| formula | symmetry | case | theory | result |
|---|---|---|---|---|
| CrC<sub>2</sub> | P6/mmm | same cell size and shape as CrB<sub>2</sub> | LDA | net magnetic moment 0.51 μB/atom |
| ZrIr<sub>2</sub>Au | P4/mmm | +2% strain along [001], no Poisson relaxation | vdW-DF | density of states within about 0.2 eV of the Fermi level 0.798 states/eV per atom; mean Fermi velocity 3.285 10⁵ m/s |